First-principles data

When an isolated O atom adsorbed on the basal plane of single-layer 1T-HfS<sub>2</sub> is calculated with r2SCAN+rVV10 (remark: not checked against measurements; one such structure, met by chance), the adsorption energy of the atom from vacuum, after it has incorporated into or reconstructed the surface is -3.765 eV.
When a single Co adatom on Al(111) with Ge in a quarter of its top layer is calculated with r2SCAN+rVV10 (remark: this method missed its lab check on metal adatoms; functionals disagree on its spin; the added element's arrangement is assumed; one such structure, met by chance), the adsorption energy of the atom from vacuum, after it has incorporated into or reconstructed the surface is -5.425 eV.
We ran r2SCAN+rVV10 on a single Co atom adsorbed on the Cu(110) surface at a biaxial tensile strain of 1.5% (remark: this method missed its lab check on metal adatoms; one such structure, met by chance) and found that its adsorption energy of the atom from vacuum, after it has incorporated into or reconstructed the surface is -3.861 eV.
When a single Rh atom adsorbed on Zr(0001) is calculated with PBEsol (remark: the same calculation in r2SCAN+rVV10 missed its lab check on metal adatoms; one such structure, met by chance), the adsorption energy of the atom from vacuum, after it has incorporated into or reconstructed the surface is -7.761 eV.
We ran r2SCAN+rVV10 on a single Fe adatom on Si(100)-(2×1), with one H on each dimer atom (remark: this method missed its lab check on metal adatoms; one such structure, met by chance) and found that its adsorption energy of the atom from vacuum, after it has incorporated into or reconstructed the surface is -3.214 eV.
When a single Os atom adsorbed on Pd(100) is calculated with PBEsol (remark: the same calculation in r2SCAN+rVV10 missed its lab check on metal adatoms; one such structure, met by chance), the adsorption energy of the atom from vacuum, after it has incorporated into or reconstructed the surface is -7.842 eV.
When an isolated Mo adatom at a close-packed step edge of V(110) is calculated with PBEsol (remark: the same calculation in r2SCAN+rVV10 missed its lab check on metal adatoms; one such structure, met by chance), the adsorption energy of the atom from vacuum, after it has incorporated into or reconstructed the surface is -7.044 eV.